When a Zn atom (in CH3Zn; bonded to C, and to 3 Ir of the surface) of reacted ZnMe2 (split into CH3Zn (on Ir) and CH3 (on Ir)) on bare (111)-oriented iridium surface (adsorbate coverage of 0.98 per nm²) is calculated with PBEsol ΔSCF on r2SCAN+rVV10 geometries (remark: not checked against measurements; other products may be lower), the core-level Zn 2p3/2 binding-energy shift (relative to Zn bonded to 2 C in gaseous ZnMe2, after adding the adsorbate-free surface's work function) is -2.24 eV.
We ran LAK on r2SCAN geometries on an O atom (bonded to 1 In and 2 Zn; 3.41 Å from the defect) at an O vacancy holding one H (charge -1; as H on metal; the missing O was bonded to 1 In, 1 Ga and 2 Zn; nearest metals Ga at 1.9 Å, Zn at 2.4 Å, Zn at 2.5 Å, In at 2.9 Å and Ga at 3.4 Å) in a-InGaZnO$_{4}$ (cooling rate 270 K/ps) (remark: such values missed their lab check; a learned potential made the glass; it may ionize in a larger cell; metals trap two of the electrons, and in HSE06 such forms are almost never as stable as charge +1) and found that its nuclear quadrupole coupling constant C_Q of ¹⁷O is 4.08 MHz.
We ran r2SCAN+rVV10 on perovskite-type SrTiO$_{3}$ in which barium replaces 4 of the strontium atoms in 8 formula units (one quasi-random cell, (001) film clamped to the lattice of LaNiO3, space group P42mc) (remark: not checked against measurements; functionals give different forms of the perovskite cell; for one orientation of the dopants) and found that its total-energy difference (strained minus stress-free cell) is 125.4 meV per formula unit, its average in-plane stress (tensile positive) is -8.8 GPa and its biaxial epitaxial strain η (negative = compressive, positive = tensile) is -3.66 %.
When the gas-phase reaction SiCl3(hmds) → SiCl3 + hmds (hmds: bis(trimethylsilyl)amido) is calculated with CCSD(T)//PBE0-D3(BJ) (remark: not checked against measurements), the bond dissociation enthalpy at 298 K is 476.3 kJ/mol.
When the band of the twist of SiH2 bonded to Cl and Ge (one mode per cell) at the reacting site after the step SiH2Cl2(g) → SiH2Cl* + Cl* (at two bonded surface atoms (bare Ge and bare Ge)) on Si(110) surface with all other sites capped by H (slab model with a cell area of 1.3 nm²) is calculated with rev-vdW-DF2 (remark: the product may have lower forms), the harmonic frequency is 663 cm⁻¹.
We ran binary-encounter-Bethe (BEB) theory on Hartree-Fock orbitals with an ωB97M-V threshold on gaseous MnOF (name: fluorooxomanganese) (remark: not checked against measurements; its ionization threshold is unsure; Hartree-Fock's electronic state may differ from DFT's; spin-contaminated) and found that its k$_{ion}$ (Maxwellian electrons, k$_{BT}$ = 2 eV) is 5.5e-17 m³/s, its k$_{ion}$ (Maxwellian electrons, k$_{BT}$ = 3 eV) is 5.4e-16 m³/s, its k$_{ion}$ (Maxwellian electrons, k$_{BT}$ = 5 eV) is 4.3e-15 m³/s and its k$_{ion}$ (Maxwellian electrons, k$_{BT}$ = 10 eV) is 2.7e-14 m³/s.
When gaseous VBr2⁻ (quintet, anion of: vanadium dibromide) is calculated with PBE0-D3(BJ)//ωB97X-D3(BJ), the ΔE$_{elec}$(triplet − quintet) is 0.76 eV.
We ran HISS on Re$_{\mathrm{Zr}}$ in monoclinic O$_{2}$Zr (P2$_{1}$/c, no. 14) (spin magnetic moments of 1 and 2 μB in charge states +2 and +1, respectively) and found that its configuration-coordinate difference ΔQ between the q = +2 and q = +1 equilibrium geometries is 1.90 amu^½ Å and its max. atomic displacement, +2/+1 is 0.11 Å.
We ran CCSD(T)//ωB97X-D3(BJ) on the InH(PH$_{3}$) + H⁻ channel of DEA to gaseous InH$_{2}$(PH$_{3}$) (remark: not checked against measurements) and found that its thermochemical onset at 0 K is 0.81 eV.
We ran rev-vdW-DF2 on CCHCHCHCCHO(a) → CCCHCHCCHO(a) + H(a) on the Mo(111) facet (remark: this method missed its lab check) and found that its transition-state energy relative to the adsorbed reactant is 0.26 eV.
We ran scalar-relativistic MP2 on the isolated neutral Te–La diatomic system (lowest-energy state found, with respect to the isolated atoms) (remark: not checked against measurements; less sure, as one determinant describes the pair poorly) and found that its interatomic potential at 1.8 Å is 16.56 eV.
When one H2 molecule on free-standing monolayer 1H-MoS2 with two S vacancies, one in each face and as close as they can be (dissociated and chemisorbed) is calculated with r2SCAN+rVV10 (remark: one such state, which may not be the lowest), the COM–sheet midplane separation is 0.00 Å, the lateral dist. from CoM to defect center is 0.01 Å, the Bader charge of the molecule's atoms together is -0.80 e, the shortest interatomic distance between the molecule's hydrogen and the sheet's molybdenum is 1.98 Å, the H-H distance between the molecule's formerly bonded atoms is 1.998 Å and the maximal single-atom displacement in the host sheet is 0.17 Å.
When slip by 1/2[1-10] on (111) in TiAl (P4/mmm) is calculated with r2SCAN meta-GGA (remark: not checked against measurements), the ideal shear strength (atoms relaxed only normal to the slip plane) is 11.86 GPa.
We ran ωB97M-V//r2SCAN+rVV10 with a CCSD(T) cluster correction on the etch step (*Ge)2SiF2 + HF(g) + H2O(g) → (*Ge)SiF3 + *GeH + H2O(g) (HF breaking the Si-Ge back bond, with H2O as the proton's relay; once the site has reacted with 1 HF) on Si$_{0.5}$Ge$_{0.5}$(100)-(2×1), with one H on each dimer atom (initial Si site coordination: 2 F at 1.60/1.60 Å + 2 Ge at 2.37/2.37 Å, A$_{cell}$ = 1.22 nm²) (remark: r2SCAN+rVV10 missed its lab check on barriers; a higher saddle may lie on the way; one random arrangement of the alloy; the saddle covers only a later part of the step; the saddle covers only part of the step) and found that its reverse activation barrier relative to the adsorbed products is 1.82 eV.
When one Pt atom on a free-standing GaS monolayer missing one S atom from its upper face is calculated with RPBE on r2SCAN+rVV10 geometries (remark: not checked against measurements; the path crosses beside the opening), the through-sheet diffusion barrier from the deepest site is 4.12 eV.
We ran TASK on interstitial H near the interface of Si3N4 on Si(001) (4.3 Å into the amorphous Si3N4 from interface 2, bonded to 1 N at charge +1, bonded to 1 Si at charge -1) (remark: one site in one model; the same calculation in HSE06 missed its lab check) and found that its U_eff = E(q+1) + E(q−1) − 2E(q) at q = 0 is -3.69 eV.
We ran RPBE on Co at the Σ13 (320)[001] symmetric tilt grain boundary in fcc Cu (one solute atom per 0.69 nm²) (remark: only its sign in r2SCAN was checked against measurements) and found that its Rice-Wang change in cleavage work per impurity atom (negative when embrittling), impurity at its minimum-energy site on either cleaved surface is -0.17 eV.
When an O atom (bonded to 2 In and 2 Zn; to 2 In and 1 Zn without the defect; 3.82 Å from the defect) at an O vacancy holding one H (charge -1; as H on metal; the missing O was bonded to 2 In and 2 Zn; nearest metals In at 1.6 Å, In at 1.9 Å, In at 2.5 Å, Zn at 2.5 Å and Zn at 2.8 Å) in amorphous In-Ga-Zn-O (In:Ga:Zn = 5:1:6) is calculated with LAK on r2SCAN geometries (remark: such values missed their lab check; a learned potential made the glass; it may ionize in a larger cell; metals trap two of the electrons, and in HSE06 such forms are almost never as stable as charge +1; includes a lasting rearrangement of the glass), the nuclear quadrupole coupling constant C_Q of ¹⁷O is 2.03 MHz.
We ran r2SCAN+rVV10 on bis(cyclopentadienyl)ruthenium adsorbed on W (110), bare (1.13 nm² periodic slab model) (remark: crowded by its periodic images; the adsorbed molecule has a nearly broken bond) and found that its energy change on adsorption of the intact molecule (negative if bound) is -3.50 eV.
We ran DFT (PBEsol) on Pd$_{\mathrm{Co}}$ in hcp Co (P6$_{3}$/mmc, no. 194) (remark: the same calculation in RPBE missed its lab check) and found that its relaxation volume is 5.0 Å³, its slope of the defect formation energy versus biaxial strain in the (001) plane (tensile positive) is -115 meV/% and its strain coefficient of the formation energy for uniaxial stress along [100], tension positive is -34 meV/%.
When vacancy-compensated La-doped Pca2₁ HfO$_{2}$, La on 6.25% of cation sites and vacancies on 1.56% of O sites (zero pressure, single Hf$_{30}$La$_{2}$O$_{63}$ SQS realization, uniform (no nucleation or domain walls) switching via Pbcm with through-plane O displacement past the cations) is calculated with r2SCAN meta-GGA (remark: not checked against measurements), the energy barrier for polarization reversal is 164.4 meV per formula unit, the energy of the switched state referenced to the as-built state, dopants staying on the same sites is 6.3 meV per formula unit and the half the switched polarization along c is 67.7 μC/cm2.
We ran ωB97X-D3(BJ) on gaseous GaMe3(PH3) (name: trimethyl(phosphine)gallium) and found that its ZPE is 3.649 eV.
We ran r2SCAN on HSE06 geometries on F$_{\mathrm{O}}$ in cubic O$_{3}$Y$_{2}$ (Ia-3, no. 206) (charge 0, spin 1/2, about C1 symmetry, nucleus: O with 4 Y at 2.21 to 2.29 Å, 4.32 Å from the atom with the most spin) (remark: this charge is never the stable one; in a test radical the isotropic part was over 25% off the all-electron value) and found that its ¹⁷O isotropic hyperfine coupling constant is -16.1 MHz and its anisotropic part b of the ¹⁷O hyperfine interaction (A∥ = a$_{iso}$ + 2b) is -3.86 MHz.
We ran HSE06 ΔSCF on r2SCAN+rVV10 geometries on a surface O atom (bonded to 3 Hf, and to Mo of the adsorbate; 1.0 Å below the adsorbate-free surface's top heavy atom) beside the adsorbed product of the step O-H* + MoCl5 → O-MoCl4* + HCl on hydroxylated monoclinic HfO2(-111), with 2.3 terminal OH and 2.3 bridging OH per nm² (coverage 0.76 per nm²) (remark: its lab check passed, but had no case like this; the product may have lower forms) and found that its O 1s BE (vs. E$_{vac}$ of the adsorbate-free surface, one-point calibration to experiment) is 535.65 eV and its XPS chemical shift of O 1s from the substrate component is 0.46 eV.